Simulation summary

Calculations on Mo₂V (No. 11) with DFT-HSE06 (remark: doubtful: it includes the strain energy of another functional's geometry) yield an enthalpy of formation of -0.10 eV/atom.
Calculations on Y4Ga2N (I4/mmm) with DFT-HSE06 (remark: doubtful: it includes the strain energy of another functional's geometry) yield an enthalpy of formation of -0.92 eV/atom.
Calculations on PdRhSc₂ (No. 123) with MACE-MPA-0 (machine-learned potential) yield an enthalpy of formation of -0.97 eV/atom.
With optB88-vdW, we obtain for ZnAgBa₄ (No. 123) (remark: doubtful: it includes the strain energy of another functional's geometry) an enthalpy of formation of -0.21 eV/atom.
With MACE-MPA-0 (machine-learned potential), we obtain for ordered Ba₂Ga₃Al₄Si₀.₅Ge₀.₅ (No. 121) an enthalpy of formation of -0.34 eV/atom.
Calculations on a sheet of HgGaTeI (P3m1) (1 layer) with PET-OMat-S+D3(BJ) (machine-learned potential) yield an enthalpy of formation of -0.32 eV/atom.
Calculations on CuAg2TaSSe3 (Cm) with BEEF-vdW yield an enthalpy of formation of -0.48 eV/atom.
With DFT-PBEsol, we obtain for ordered Zn₀.₅Hg₁.₅GeTe₄ (No. 5) an enthalpy of formation of -0.13 eV/atom.
Calculations on Zr₃O (No. 167) with DFT-r2SCAN yield an enthalpy of formation of -1.53 eV/atom.
With OFR2, we obtain for IrIn5 (I4/mcm) (remark: doubtful: it includes the strain energy of another functional's geometry) an enthalpy of formation of -0.16 eV/atom.
With DFT-r2SCAN, we obtain for B₃NPAs (No. 8) an enthalpy of formation of -0.15 eV/atom.
Calculations on Al₂GaB₂N₅ (No. 44) with DFT-PBEsol yield an enthalpy of formation of -1.04 eV/atom.